Calculated properties

| formula | symmetry | system | method | remark | principal ¹⁷O hyperfine value (smallest in size) [MHz] | principal ¹⁷O hyperfine value (middle in size) [MHz] | principal ¹⁷O hyperfine value (largest in size) [MHz] | core-polarization part of the isotropic ¹⁷O hyperfine coupling [MHz] |
|---|---|---|---|---|---|---|---|---|
| m-hafnia | - | hafnium self-interstitial (Hf_i), charge -1, spin 1/2, about C1 symmetry, nucleus: O with 4 Hf at 2.14 to 2.28 Å, 3.55 Å from the atom with the most spin | HSE06 hybrid DFT | - | -1.11 | -1.48 | -12.2 | 2.36 |
| α-quartz silicon dioxide | P3221, #154 | chromium replacing silicon (Cr_Si), charge -1, spin 3/2, about C2 symmetry, nucleus: O with 1 Si at 1.58 Å and 1 Cr at 1.83 Å, 1.83 Å from the atom with the most spin, mean of 2 alike | HSE06 hybrid DFT | - | -0.04 | -0.46 | 5.46 | 0.95 |
| α-aluminum oxide | R-3c, #167 | chromium replacing aluminum (Cr_Al), charge 0, spin 3/2, about C3 symmetry, nucleus: O with 3 Al at 1.84 to 1.96 Å and 1 Cr at 1.94 Å, 1.94 Å from the atom with the most spin, mean of 3 alike | HSE06 hybrid DFT | - | -0.02 | 1.18 | 5.15 | 0.51 |
| monoclinic ZrO2 | P21/c | C on O's site next to interstitial H, charge 0, spin 1/2, on the O site with 3 Zr at a mean 2.09 Å, about C1 symmetry, nucleus: O with 3 Zr at 2.06 to 2.16 Å, 2.9 Å from the atom with the most spin | HSE06 hybrid DFT | this charge is never the stable one | -5.14 | -5.28 | -18.7 | 3.55 |
| InGaZnO4 | P2/m | N on O's site next to a vacancy of In, Ga and Zn ordered in rows, charge 0, spin 1, on the In site with 6 O at a mean 2.19 Å and the O site with 1 Ga and 3 In at a mean 2.15 Å, about C1 symmetry, nucleus: O with 1 Zn at 2.02 Å and 3 In at 2.13 to 2.17 Å, 2.97 Å from the atom with the most spin | HSE06 hybrid DFT | - | -5.00 | -6.95 | -11.4 | 2.09 |
| hafnium orthosilicate (HfSiO4) | I41/amd, #141 | aluminum replacing silicon (Al_Si), charge +1, spin 1, about C2 symmetry, nucleus: O with 1 Si at 1.63 Å and 2 Hf at 2.13 to 2.27 Å, 2.79 Å from the atom with the most spin, mean of 2 alike | HSE06 hybrid DFT | a lower, rearranged state exists | 0.73 | 0.92 | -5.79 | 1.67 |
| c-indium(III) oxide | - | manganese replacing indium (Mn_In), charge +1, spin 3/2, on the In site with 6 O at a mean 2.18 Å, about S6 symmetry, nucleus: O with 4 In at 2.12 to 2.24 Å, 4.06 Å from the atom with the most spin, mean of 6 alike | HSE06 hybrid DFT | - | -0.56 | -0.94 | -1.57 | 0.20 |
| beta-gallium(III) oxide | C2/m, #12 | phosphorus replacing oxygen (P_O), charge 0, spin 1/2, on the O site with 3 Ga at a mean 1.91 Å, about Cs symmetry, nucleus: O with 4 Ga at 1.85 to 2.18 Å, 2.89 Å from the atom with the most spin | HSE06 hybrid DFT | this charge is never the stable one | -11.5 | -11.9 | -22.9 | 2.65 |
| 4H-silicon carbide | - | oxygen at an interstitial site next to oxygen at an interstitial site (O_i–O_i), 4H polytype, charge -1, spin 1/2, about C1 symmetry, nucleus: O with 1 C at 1.42 Å and 2 Si at 1.63 to 2.10 Å, part of the defect, 3.0 Å from the atom with the most spin | HSE06 hybrid DFT | this charge is never the stable one | 0.82 | 1.89 | 2.15 | 0.02 |